gas-phase conversion of SiHCl(CH3)2 to SiH2ClCH3 via protonolysis by H2 with release of CH4 by ωB97M-V//ωB97X-D3(BJ) (remark: this method missed its lab check on activation energies) → activation enthalpy at 298 K (from separated reactants, singlet path) 280.3 kJ/mol
gas-phase conversion of SiF4 to SiF3OCH2CH3 via protonolysis by CH3CH2OH with release of HF by PW6B95-D3(BJ)//ωB97X-D3(BJ) (remark: the same calculation in ωB97M-V missed its lab check on activation energies) → activation enthalpy at 298 K (from separated reactants, singlet path) 69.2 kJ/mol
the gas-phase ligand exchange SiBr4 + SiH2Cl2 → SiHBr3 + SiHBrCl2 by CCSD(T)//ωB97X-D3(BJ) (remark: not checked against measurements; its basis overbinds saddles with such heavy atoms, so the barrier is probably too low) → activation enthalpy at 298 K (from separated reactants, singlet path) 184.3 kJ/mol
vapor-phase ligand metathesis of SiF4 with SiH(CH3)3 giving SiHF3 and SiF(CH3)3 by PBE0-D3(BJ)//ωB97X-D3(BJ) (remark: not checked against measurements) → activation enthalpy at 298 K (from separated reactants, singlet path) 136.0 kJ/mol
the gas-phase protolysis Ti(NH2)3F + NH3 → Ti(NH2)4 + HF by CCSD(T)//ωB97X-D3(BJ) (remark: the same calculation in ωB97M-V missed its lab check on activation energies; the saddle lies below the separated products; its basis overbinds saddles with such heavy atoms, so the barrier is probably too low) → activation enthalpy at 298 K (from separated reactants, singlet path) 65.3 kJ/mol
protolysis AlH(CH3)2 + CH3CH(CH3)OH → AlH(CH3CH(CH3)O)(CH3) + CH4 (gas phase) by CCSD(T)//ωB97X-D3(BJ) (remark: the same calculation in ωB97M-V missed its lab check on activation energies) → activation enthalpy at 298 K (from separated reactants, singlet path) -22.7 kJ/mol
gas-phase silylation Sc(acac)3 + SiH4 → Sc(SiH3)(acac)2 + Hacac, Hacac: acetylacetone (enol), acac: acetylacetonate by PBE0-D3(BJ)//ωB97X-D3(BJ) (remark: not checked against measurements; the saddle lies below the separated products) → activation enthalpy at 298 K (from separated reactants, singlet path) 194.9 kJ/mol
the gas-phase abstraction Pt(CH3)3Cp + CH3 → Pt(CH2)(CH3)2Cp + CH4 by r²SCAN-D4//ωB97X-D3(BJ) (remark: the same calculation in ωB97M-V missed its lab check on activation energies) → activation enthalpy at 298 K (from separated reactants, doublet path) 30.6 kJ/mol
gas-phase protolysis Ru(acac)3 + HI → Ru(acac)2I + Hacac, Hacac: acetylacetone (enol), acac: acetylacetonate by ωB97M-V//ωB97X-D3(BJ) (remark: this method missed its lab check on activation energies) → activation enthalpy at 298 K (from separated reactants, doublet path) 56.0 kJ/mol
gas-phase abstraction reaction of WOF4 with SiCl3 to give WOF3 and SiCl3F by PW6B95-D3(BJ)//ωB97X-D3(BJ) (remark: the same calculation in ωB97M-V missed its lab check on activation energies; strong spin-orbit coupling is left out) → activation enthalpy at 298 K (from separated reactants, doublet path) 11.4 kJ/mol
gas-phase abstraction Ru(EtCp)(dmpd) + F → Ru(cyclo[C(CHCH3)CHCHCHCH])(dmpd) + HF, dmpd: 2,4-dimethylpentadienyl by r²SCAN-D4//ωB97X-D3(BJ) (remark: the same calculation in ωB97M-V missed its lab check on activation energies) → activation enthalpy at 298 K (from separated reactants, doublet path) -172.9 kJ/mol
vapor-phase ligand metathesis of ZnCl2 with SiH(CH3)3 giving ZnHCl and SiCl(CH3)3 by r²SCAN-D4//ωB97X-D3(BJ) (remark: not checked against measurements) → activation enthalpy at 298 K (from separated reactants, singlet path) 64.3 kJ/mol